Computed values

crystal; space group; theory; result
tetragonal Zr4CuSi; I422; anisotropic Eliashberg theory in PBEsol; superconducting temperature by anisotropic Eliashberg theory 2.1 K
rhombohedral MgZrF6; R-3; r2SCAN, of the electrons alone, at long wavelengths; "refractive index 1.413; birefringence 0.001"